Calculated properties

According to r2SCAN meta-GGA, rhombohedral Bi$_3$S$_4$Cl (R3m) has a crystallographic density D$_x$ of 5.81 g/cm^3, an energy relative to the most stable decomposition products of 31 meV/atom and a cohesive energy of 3.00 eV atom⁻¹.

At the r2SCAN meta-GGA level, monoclinic Mg$_3$TiWN$_5$ (Cm) shows a crystallographic density D$_x$ of 6.26 g/cm^3, an energy relative to the most stable decomposition products of 118 meV/atom, a cohesive energy of 5.33 eV atom⁻¹ and a Fermi-level density of states of 0.08 per eV per atom.

At the r2SCAN+U level, Fe2Cr3O12 (R-3) shows a crystallographic density D$_x$ of 2.98 g/cm^3 and an energy relative to the most stable decomposition products of -25 meV/atom.

According to r2SCAN+rVV10, cubic Pd$_6$TeS$_8$ (Fm$\bar{3}$m) has a crystallographic density D$_x$ of 4.88 g/cm^3, an energy relative to the most stable decomposition products of 126 meV/atom and a cohesive energy of 3.85 eV atom⁻¹.